Computed values

Calculations on TaW in Cmmm (+1.5% uniaxial strain along [100]) with PBEsol yield a largest W–ligand distance in the first coordination shell of 2.795 Å and an average lateral strain of -0.506 %.